compound	space group	functional	result
potassium plutonium zirconium telluride (K$_{3}$Pu$_{2}$ZrTe$_{6}$)	C2/m, #12	r²SCAN+rVV10	average volume of potassium atoms by Bader partitioning 22.3 Å^3; average volume of plutonium atoms by Bader partitioning 23.8 Å^3; average volume of zirconium atoms by Bader partitioning 16.4 Å^3; average volume of tellurium atoms by Bader partitioning 48.1 Å^3
gadolinium nickel germanide (GdNiGe$_{3}$)	Cmmm, #65	DFT (r2SCAN)	Fermi-level density of states 0.24 per eV per atom
Sc-Mo-Fe compound ScMoFe$_{4}$	F$\bar{4}$3m, #216	DFT (r2SCAN)	interband part of Im ε(ω) at a photon energy of 0.5 eV 36; interband part of Im ε(ω) at a photon energy of 0.75 eV 25; interband part of Im ε(ω) at a photon energy of 1 eV 37; interband part of Im ε(ω) at a photon energy of 1.25 eV 45; interband part of Im ε(ω) at a photon energy of 1.5 eV 42; interband part of Im ε(ω) at a photon energy of 2 eV 33
calcium copper germanide (Ca$_{3}$Cu$_{4}$Ge$_{4}$)	Immm, #71	DFT (r2SCAN)	(ρλ)_max (worst transport axis) 22.8 ×10⁻¹⁶ Ω m²